Computed values

Within ωB97M-V//ωB97X-D3(BJ), gaseous Mo(Me-amd)⁻ (anion of: (N,N'-dimethylacetamidinato)molybdenum) (remark: a ground state's spin is unsure) is found to have a spin degeneracy of the electronic ground state of 7.
Within RPBE//r2SCAN+rVV10, the reaction Zr(acac)* + F* + Sn(acac)2(g) → Zr(acac)2* + SnF(acac)(g) at a top Zr atom (originally bonded to already come out onto the surface, 6.4 Å from its site, and has 6 F) on fluorinated monoclinic ZrO2(-111), with 18.0 F per nm² (in a rebuilt form of the surface, 1.33 nm² cell) (remark: not checked against measurements; crowded by its periodic images; includes a rearrangement of the surface; the surface has many rebuilt forms, and lower ones may exist; the surface is metastable, as it has a lower form) is found to have a reaction energy of ligand uptake of -0.41 eV.
Within dielectric-dependent r2SCAN hybrid on r2SCAN geometries, Pt on Si's site at the 30° Shockley partial in Si (Fd-3m) (Burgers vector 1/6⟨112⟩, line along ⟨110⟩, glide plane (111), core structure: glide set, with its core atoms paired along the line, one defect per 15.4 Å of line) (remark: the same calculation in r2SCAN missed its lab check) is found to have a binding energy to the dislocation in charge state 0 (positive = attractive) of 1.10 eV.
MoO2(C2H5)I(ads) → MoO2(C2H4)I(ads) + H(ads) on the Mo(110) surface was studied in optB88-vdW//rev-vdW-DF2 (remark: this method puts whole depositions too far uphill), where its reaction energy relative to isolated adsorbed species, without coadsorbate interactions equals -0.52 eV.
An O atom (bonded to 3 In and 1 Zn at 2.08 to 2.21 Å) in a-InGaZnO4 (defect-free, quenched sample 5) was studied in DFT-r2SCAN (remark: such values missed their lab check; a learned potential made the glass), where its ¹⁷O quadrupole coupling constant (C_Q) equals 3.22 MHz and its asymmetry parameter η of the electric field gradient tensor equals 0.67.
Within HISS, V_O defect in amorphous In-Ga oxide, In/Ga = 2/1 (180-atom sample no. 3, Fermi level at the conduction band minimum, against ½O2) (remark: a learned potential made the glass; not checked against measurements) is found to have a defect formation energy at the lowest-energy site, q = +2 of 1.93 eV and a defect formation energy at the lowest-energy site, q = 0 of 2.23 eV.
A Zn atom (bonded to 4 O at 1.89 to 2.06 Å) in amorphous 3:1:2 indium-gallium-zinc oxide (defect-free, quenched sample 6) was studied in DFT-r2SCAN (remark: such values missed their lab check; a learned potential made the glass; the sign means little, as η is near 1), where its C_Q (e²qQ/h) of ⁶⁷Zn equals 19.4 MHz and its asymmetry parameter η of the electric field gradient tensor equals 0.97.
Co2YB2 (I4/mmm, No. 139) (r2SCAN structure) was studied in DFT-PBEsol, where its vF (Fermi-surface average) equals 5.33 ×10⁵ m/s.